First-principles data

amorphous SiO2 with 4.1 OH per nm², reaction [C2H2N3]* + MoO2Cl2 → Cl* + [C2H2N3]MoO2Cl at a full inhibitor layer of 1,2,4-triazole (bound by triazole + OH* → C2H2N3* + H2O; 3.4 per nm²), 1.45 nm² cell, gas at 10 Pa
functional: transition-state theory on ωB97M-V//r²SCAN+rVV10
remark: not checked against measurements; from a constrained structure, not a true saddle; one patch of a glass that a learned potential made; the slab has a lower form; with estimated vibrations
log10(r<sub>net</sub> / s⁻¹) per site at 250 °C, competing reactions neglected: -8.3
log10(r<sub>net</sub> / s⁻¹) per site at 400 °C, competing reactions neglected: -6.5
log10(r<sub>net</sub> / s⁻¹) per site at 550 °C, competing reactions neglected: -5.3

bare Ru(0001), reaction C6H6N* + H2O → aniline + OH* at a full inhibitor layer of aniline (bound by aniline → C6H6N* + ½ H2; 1.9 per nm²), 1.57 nm² cell, gas at 10 Pa
functional: transition-state theory on r²SCAN+rVV10
remark: this method missed its lab check on layers' densities and losses; the loss may only thin the layer
log10(r<sub>net</sub> / s⁻¹) per site at 150 °C, competing reactions neglected: -18.5
log10(r<sub>net</sub> / s⁻¹) per site at 250 °C, competing reactions neglected: -13.4
log10(r<sub>net</sub> / s⁻¹) per site at 350 °C, competing reactions neglected: -10.1
log10(r<sub>net</sub> / s⁻¹) per site at 450 °C, competing reactions neglected: -7.6